Calculated properties

formula	case	method	remark	result
polar orthorhombic HfO$_2$ (space group Pca2_1) with 3.12% of the cations replaced by In and 3.12% by Nb	stress-free, one Hf$_{30}$InNbO$_{64}$ SQS, monodomain, 1 = long axis, 3 = polarization direction with fluorite as the nonpolar reference	PBEsol	not checked against measurements	elastic stiffness coefficient c44 (Voigt notation) 89 GPa; elastic stiffness coefficient c55 (Voigt notation) 90 GPa; elastic stiffness coefficient c66 (Voigt notation) 130 GPa
reaction acac* → CH3C(O)CHC(CH2)O* + H* on Si-terminated NiSi2(111)	acac: acetylacetonate	RPBE//rev-vdW-DF2	-	activation energy from the adsorbed reactant 0.72 eV
cassiterite (tin(IV) oxide)	$\mathrm{Fe_{Sn}}$, charge +1, spin 3/2, about D2h symmetry, nucleus: Sn with 6 O at 2.04 to 2.12 Å, 3.17 Å from the atom with the most spin, mean of 2 alike	DD-PBE0 on HSE06 geometries	the ground state is unsure; the isotropic part lacks core polarization	Fermi contact term of the ¹¹⁹Sn hyperfine interaction -83.1 MHz; axial component b of the tin-119 hyperfine tensor (A∥ = A$_{iso}$ + 2b) -3.95 MHz
unmodified HfO$_2$($\bar{1}$11) in the monoclinic phase	ordered monolayer of the carboxylic acid C12H22O2 (R-COOH → RCOO* + H*, R = undec-10-enyl, H* on a surface anion), 1-molecule cell, 2.29 molecules/nm²	optB88-vdW on rev-vdW-DF2 geometries	not checked against measurements	energy change per molecule on reaction of the gas with the uncoated surface (negative if energy is released) -3.72 eV
beta-trisilicon tetranitride	$\mathrm{As_{Si}}$, M$_{tot}$ = 0 μ_B at q = -1, M$_{tot}$ = 1 μ_B at q = -2	HSE06 + one-dimensional multiphonon theory	it has rearranged away from the named sites; one charge is never the lowest (negative U); the carrier changes its orbital on the way; from an extrapolated curve; depends on where the coupling is taken; such values missed their lab check badly, and real capture can be far faster	electron-capture cross section of the -1 charge state at 300 K, direct multiphonon process 1e-19 cm²; electron-capture cross section of the -1 charge state at 150 K, direct multiphonon process 4.9e-21 cm²; electron-capture cross section of the -1 charge state at 450 K, direct multiphonon process 4.8e-19 cm²; direct multiphonon rate coefficient for electron capture at T = 300 K into the defect with initial charge q = -1 1.4e-12 cm³/s; activation energy of the electron capture cross-section near 300 K, charge state -1 0.11 eV
an O vacancy near the interface of amorphous HfO2 on amorphous In3GaZn2O8	3.9 Å into the amorphous In3GaZn2O8 from interface 2, at a site bonded to 4 In	r2SCAN	one site in one model; a metastable level in HSE06; the glass itself may hold the carrier; the same calculation in HSE06 missed its lab check	thermodynamic charge-state transition energy (+1/0) measured from the valence band top of amorphous In$_3$GaZn$_2$O$_8$ 0.50 eV
Chevrel-type CdMo$_6$Se$_8$	r²SCAN geometry	HSE06 + Boltzmann transport with a constant relaxation time	the same calculation in r2SCAN missed its lab check on Hall coefficients for a constant mean free path	ordinary Hall coefficient for B ∥ a and ω$_{cτ}$ ≪ 1 at 295 K (R$_H$ < 0 for electrons) 10.6 ×10⁻¹⁰ m³/C; ordinary Hall coefficient R$_0$ in the low-field limit (T = 295 K, H ∥ c, negative for electrons) 34.5 ×10⁻¹⁰ m³/C; orientation-averaged normal Hall coefficient at 295 K (low field, negative for n-type conduction) 18.6 ×10⁻¹⁰ m³/C
amorphous SiO2 with 4.1 OH per nm²	reaction C5H15N2Si* + H* → CH4 + C4H12N2Si* at a full inhibitor layer of tris(dimethylamino)(methyl)silane (bound by SiMe(NMe2)3 + H* → SiC5H15N2* + C2H7N; 1.4 per nm²), 1.45 nm² cell	HSE06-D3(BJ)//r2SCAN+rVV10	r2SCAN+rVV10 missed its lab check on layers' densities and losses; one patch of a glass that a learned potential made; the slab has a lower form	ΔE$_{rxn}$ to the adsorbed products -0.20 eV; energy change of reaction, with the gaseous product released from the surface -0.02 eV; byproduct desorption energy, E$_{des}$ 0.18 eV
clean Ge(001)-2×1	reaction Al (adatom) + Ge (top layer) → Al (top layer) + Ge (adatom) (an adatom's exchange into the top layer), 2.56 nm² cell	transition-state theory on r2SCAN+rVV10	not checked against measurements	log10 of the rate constant in s⁻¹ at 300 °C 7.7; log10 of the rate constant in s⁻¹ at 400 °C 8.5; log10 of the rate constant in s⁻¹ at 500 °C 9.1
a shorted capacitor of wurtzite GaN (0001) between Rh(111) electrodes	8 cation planes thick, fcc Rh strained to fit the film, abrupt single-domain model, at the interface that the polarization points away from	r2SCAN+rVV10	not checked against measurements	areal density of contacts between nitrogen in the film and rhodium in the electrode 11.4 per nm²; shortest distance from a film nitrogen atom to an electrode rhodium atom 2.11 Å; mean contact distance d(N_film–Rh_electrode) 2.12 Å; areal density of contacts between gallium in the film and rhodium in the electrode 26.6 per nm²; shortest distance from a film gallium atom to an electrode rhodium atom 2.68 Å; mean contact distance d(Ga_film–Rh_electrode) 3.02 Å
In at the Cu(111)/β-Si$_3$N$_4$(0001) coincidence interface	solute replacing the most open Cu atom, one per 0.50 nm², 9:1 surface-cell coincidence, 0° rotation, strain on Si$_3$N$_4$ -0.3% and -0.3%	r2SCAN	not checked against measurements; an idealized interface, with no sites tried inside the Si3N4	energy of the segregated solute minus that of the solute on a substitutional site in bulk Cu -0.41 eV
surface reaction RuOF_ads → RuO_ads + F_ads on Ru(0001) with 23.6 × 10¹⁴ cm⁻² of preadsorbed B	1.02 nm² surface supercell	optB88-vdW//rev-vdW-DF2	this method puts whole depositions too far uphill; a pose with a barely broken bond is lower; an adsorbed state may be short-lived; the surface itself rearranges; the layer rearranges into a lower form than its reference; the layer has a lower arrangement that the search missed; the search may have missed a lower arrangement of the layer	Δ$_r$E for separately adsorbed species -0.97 eV